| formula | symmetry | functional | remark | magnetic moment per atom [μ_B/atom] |
|---|---|---|---|---|
| ReAlSi | P4/nmm, No. 129 | r2SCAN+rVV10 | - | 0.00 |
| Al$_2$HfO$_5$ | P2$_1$/c, No. 14 | DFT (r2SCAN) | - | 0.00 |
| Ra$_2$HfO$_4$ | Pbam, No. 55 | hybrid DFT (HSE06) | - | 0.00 |
| ScTi$_2$N$_3$ | Immm, No. 71 | DFT (PBEsol) | - | 0.00 |
| Sr$_4$Ge$_3$N$_2$ | P2$_1$/m, No. 11 | r2SCAN+rVV10 | - | 0.00 |
| PrPaNi$_2$In | Cmmm, No. 65 | DFT (r2SCAN) | 4f moments left out | 0.00 |
| CuPdTe2I | Pnma | DFT (r2SCAN) | - | 0.00 |
| Sc5W3IrHg | R3m | r2SCAN+rVV10 | - | 0.00 |
| ZnAu$_2$O$_4$ | I4$_1$/amd, No. 141 | DFT (r2SCAN) | - | 0.00 |
| PrFeO$_4$ | P2/c, No. 13 | DFT (r2SCAN) | 4f moments left out | 0.00 |
| Bi$_2$NiO$_6$ | Pbcn, No. 60 | DFT (r2SCAN) | - | 0.00 |
| MgZnSc$_3$SbS$_8$ | Pmm2, No. 25 | hybrid DFT (HSE06) | - | 0.00 |
| B2NOF7 | P1 | r2SCAN+rVV10 | - | 0.00 |
| AlGe$_2$Si$_2$As | Imm2, No. 44 | r2SCAN+rVV10 | - | 0.00 |
| LiNb$_2$S$_4$ | P$\bar{3}$m1, No. 164 | DFT (r2SCAN) | - | 0.00 |
| Nb$_2$SiTe$_4$ | P$\bar{1}$, No. 2 | r2SCAN+rVV10 | - | 0.00 |